Compound & Symmetry & System & Functional & Remark & Result \\
\hline
Al$_3$Ga$_2$InAs$_4$Sb$_2$ & Cm, #8 & +1.5% [100] uniaxial strain & DFT (PBEsol) & without LO-TO splitting & highest phonon wavenumber at q = 0 (without LO–TO splitting) 347 cm⁻¹ \\
LaRbO$_2$ & R3m, #160 & - & PET-MAD-S 1.6 (machine-learned potential) & - & elastic constant C$_{11}$ 145.8 GPa; elastic constant C$_{12}$ 51.85 GPa; elastic constant C$_{13}$ 22.64 GPa; elastic constant C$_{33}$ 113.2 GPa; elastic constant C$_{44}$ -8.65 GPa \\
Pd$_4$W & R-3m, #166 & - & EAM (force field) & without LO-TO splitting & highest phonon wavenumber at q = 0 (without LO–TO splitting) 198 cm⁻¹ \\
GaAlP2 & Cm & - & r2SCAN meta-GGA & - & cell volume per atom 20.4 Å³/atom \\
AlCoCaSi$_2$ & I-4m2, #119 & - & HSE06 hybrid DFT & - & lowest Γ-point phonon frequency excluding acoustic modes (imaginary reported as negative) 142.1 cm⁻¹ \\
ZnRhIrTa & I-4m2, #119 & +0.75% [001] uniaxial strain & HSE06 hybrid DFT & - & average DOS within approximately ±0.2 eV of the Fermi level 0.234 states/eV per atom; average band velocity magnitude at E$_F$ 8.624 10⁵ m/s; strain energy 0.489 meV per atom; stress along the uniaxial loading direction (positive for tension) 1.447 GPa \\
Sn$_4$SrSe$_5$ & Immm, #71 & -3% [010] uniaxial strain & r2SCAN meta-GGA & - & lowest Γ-point phonon frequency excluding acoustic modes (imaginary reported as negative) -40.33 cm⁻¹ \\
Pd$_3$Pt & Pmm2, #25 & - & BEEF-vdW & - & cell volume per atom 15.8 Å³/atom \\